DFT results

Formula & System & Method & Remark & Adsorption energy (negative if bound) [eV] \\
\hline
Hf(OEt)4 adsorbed on Si0.5Ge0.5(100)-(2×1), with one H on each dimer atom & molecular adsorption, coverage 0.41 nm⁻² & HSE06-D3//r2SCAN+rVV10 & not checked against measurements; one random arrangement of the alloy; counts from the monomer, though the vapour can be largely dimers; at best metastable, as a reacted form is lower in r2SCAN+rVV10 & -0.82 \\